Calculated properties

CoGa3 (P42/mnm) by r2SCAN => plasma energy 2.5 eV, root mean square Fermi speed 0.44 ×10⁶ m/s, states of both spins at Fermi level 0.19 per eV per atom, electron phonon coupling lambda 0.43, transport electron phonon coupling 0.43, phonon energy below which half of the transport coupling lies 10 meV
YNi4Si (Cmmm) by r2SCAN => plasma energy 4.4 eV, root mean square Fermi speed 0.42 ×10⁶ m/s, states of both spins at Fermi level 0.58 per eV per atom, electron phonon coupling lambda 0.27, transport electron phonon coupling 0.27, phonon energy below which half of the transport coupling lies 20 meV